According to the RPA on a reaction (on r2SCAN's orbitals), Sr<sub>2</sub>CaH<sub>6</sub> in P-62m, hexagonal (reaction: release_H2) has an energy to give off H2 by the RPA of 1.92 eV per molecule.
At the DFT-HSE06 level, Al<sub>2</sub>V<sub>2</sub>BO<sub>8</sub> in P2<sub>1</sub>, monoclinic (remark: the magnetic order is undecided) shows a magnetic moment of 0.23 μB per atom.
According to DFT-r2SCAN, ScMoBe<sub>4</sub> in P6<sub>3</sub>/mmc, hexagonal has a volume of 11.6 Å³ per atom.
According to DFT-r2SCAN, a (201) slab of τ-manganese aluminum has a surface energy of 1.79 J/m².